Calculated properties

- Mn6N in P-31m, #162: HSE06 lowest zone-center optical phonon frequency (negative if imaginary) 128.0 cm^-1
- In4Al2P3As3 in P3m1, #156, 4 GPa: r2SCAN lowest zone-center optical phonon frequency (negative if imaginary) 30.98 cm^-1
- MgIn2SiN4 in I-42m, #121: r2SCAN lowest zone-center optical phonon frequency (negative if imaginary) 147.5 cm^-1, ε∞ (isotropic average) 5.495, long-wavelength refractive index n∞ averaged over polarisation directions 2.344
- MoPtAl2 in P4/mmm, #123, in the unit cell of MoCuAl2: r2SCAN (remark: doubtful: differences from other cells or methods may come from unequal k-meshes, smearings or other settings) lowest zone-center optical phonon frequency (negative if imaginary) 125.1 cm^-1
- SrLaAuSTe2 in Cmcm, #63, +1.6% (001) biaxial strain, out-of-plane dimension fixed: PBEsol lowest zone-center optical phonon frequency (negative if imaginary) 17.81 cm^-1
- La3CuGe3 in Imm2, #44, biaxially strained by -3% in the (001) plane: HSE06 lowest zone-center optical phonon frequency (negative if imaginary) 59.72 cm^-1
- Sc2O2BrI in P4mm, #99: rev-vdW-DF2 lowest zone-center optical phonon frequency (negative if imaginary) 38.72 cm^-1
- Mg2TiGeSe6 in R3, #146: PET-OMAD-S (machine-learned potential) lowest zone-center optical phonon frequency (negative if imaginary) 65.95 cm^-1